DFT results

a free-standing (100) film of 6 cation layers cut from polar orthorhombic (Pca21) ZrO2, polar axis c, with 2 HF taken up on each face per 26 Å² cell; r²SCAN on r²SCAN+rVV10 geometries (remark: not checked against measurements); surface formation energy (mean of both faces, relative to the crystal and free HF at 0 K) -0.91 J/m^2; total energy referenced to the bulk monoclinic (P21/c) crystal and isolated HF molecules at T = 0 K -193.3 meV per cation; ΔE_bulk of the parent phase relative to the m-phase (P21/c) 50.0 meV per cation; energy of adsorption on the initially bare film, per HF (negative when energetically favoured) -1.939 eV
a free-standing (101) film of 5 cation layers cut from tetragonal (P42/nmc) HfO2, indexed on a 3.6 × 3.6 × 5.2 Å cell, with 1 × (3 O replaced by 2 N) on each face per 45 Å² cell; one-shot HSE06 on r²SCAN+rVV10 orbitals and geometries (remark: not checked against measurements; it may have no barrier to the lower form; only metastable); surface formation energy (mean of both faces, relative to the crystal and free NH3 and H2O at 0 K) 2.85 J/m^2; E − E_ref (ref.: bulk monoclinic P21/c with isolated NH3 and H2O at 0 K) 949.9 meV per cation; ΔE_rxn for the bare film reacting with NH3 to release H2O, per 3 O exchanged for 2 N (negative = exothermic) 4.588 eV; ΔIP vs. bare film (bulk VBM reference, mean of both surfaces) -0.49 eV
a free-standing (011) film of 8 cation layers cut from polar orthorhombic (Pca21) Hf0.5Zr0.5O2, polar axis c, Hf and Zr in alternate planes, with 4 H2O taken up on each face and 1 × (H⁺ taken off on the positive face and H⁺ added on the negative face) per 37 Å² cell; one-shot HSE06 on r²SCAN+rVV10 orbitals and geometries (remark: not checked against measurements); surface formation energy (mean of both faces, relative to the crystal and free H2O at 0 K) -0.32 J/m^2; total energy referenced to the bulk monoclinic (P21/c) crystal and isolated H2O molecules at T = 0 K -26.7 meV per cation; ΔE_bulk of the parent phase relative to the m-phase (P21/c) 66.1 meV per cation